First-principles data

eta-Hf3N2 (R-3m), Zr substituting for Hf (3-fold site), 1 in 21 | PET-OMat-S (machine-learned potential) | substitution energy 0.03 eV
BaO6PbTi2 (#107), N_{O} center (next to 1 Ti), 1 of 18 replaced | SevenNet-0 (machine-learned potential) | substitution energy 4.35 eV
CoNiCu2Al6 (P3m1), Cd substituting for Cu (next to 8 Al and 3 Co), 1 in 6 | GGA-PBEsol | substitution energy 1.34 eV
GaS, As substituting for S in a sheet, 1 in 18 | GGA-PBE (remark: doubtful: it includes the strain energy of another functional's geometry) | substitution energy 1.98 eV
TaNbN2 (Cmc21), Ti substituting for Ta, 1 in 8 | MACE-MPA-0 (machine-learned potential) | substitution energy -0.68 eV
ordered In0.2Al0.8Sb (#8), Ge_{Sb} center (site 2 of 5), 1 of 15 replaced | GGA-PBEsol (remark: doubtful) | substitution energy 0.71 eV
Sn5C3 (P-43m), Ga substituting for Sn (4-fold site), 1 in 20 | optB88-vdW | substitution energy -0.58 eV
Mg3ZnO4 (Pmm2), Cl substituting for O (site 3 of 4), 1 in 16 | LAK (remark: doubtful: it includes the strain energy of another functional's geometry) | substitution energy 5.33 eV
Ga4AlP2As3 (Cm), Se substituting for As (site 2 of 3), 1 in 9 | SevenNet-l3i5 (machine-learned potential) | substitution energy -0.33 eV
Ag2O (#134), Zn_{Ag} center, -0.8% biaxial strain in the (001) plane, 1/16 doping | GGA-PBE (remark: doubtful: it relaxed to a cell whose proportions differ from the given one's by over 8%) | substitution energy -1.23 eV
Zr2CS MAX phase (P63/mmc), N substituting for C, 1 in 8 | DFT-LDA (remark: doubtful: it includes the strain energy of another functional's geometry) | substitution energy -2.08 eV
C2SiZr (#156), Bi_{Si} center (site 3 of 3), 1 of 9 replaced | PET-OMAD-S (machine-learned potential) | substitution energy 2.73 eV
CuMnO2 (#2), Ag_{Cu} center, 1 of 8 replaced | GGA-PBEsol | substitution energy 0.48 eV
Re4As6S3 (R3m), V substituting for Re (next to 3 As, 3 Re and 3 S), 1 in 8 | DFT-LDA (remark: doubtful: it includes the strain energy of another functional's geometry) | substitution energy -0.08 eV
AlGa2P3 (#8), Te_{P} center (next to 1 Al and 3 Ga), 1 of 15 replaced | GGA-PBEsol (remark: doubtful: it includes the strain energy of another functional's geometry) | substitution energy 1.41 eV
alpha-PbF2 (Pnma), Ga substituting for Pb, 1 in 8 | GGA-PBEsol (remark: doubtful) | substitution energy 1.43 eV